First-principles data

When Fe₃Si₂ (R3̄m) (-2.25% biaxial strain in the (0001) plane) is calculated with GGA-PBEsol (remark: doubtful), the energy relative to the unstrained cell is 20.41 meV/atom.

We ran HSE06 on Hf2Ni2AlAs (I-42d) (+2% uniaxial strain along [001]) (remark: doubtful) and found that its mean electron effective mass is 0.42 electron masses.